GGA-PBEsol run on trigonal SiGe7 [P3m1, #156] finished: calculated electronic gap between occupied and empty levels = 0.000 eV
PBE+D3(BJ) run on orthorhombic molybdenum tungsten sulfide MoW3S8 [Imm2, #44], neutral vacant sulfur site (site 4 of 4), 24-atom cell, from the pure elements finished: formation energy E_f = 3.46 eV